Calculated properties

We ran optB86b-vdW on the (010) surface of TaW2Mo in Imm2 (4.5 Å film) and found that its work function Φ is 4.69 eV.
When a vanadium-on-Nb substitution in a sheet of Br2NbO (1 in 8) is calculated with r2SCAN+SOC, the VBM depth below vacuum is 5.92 eV.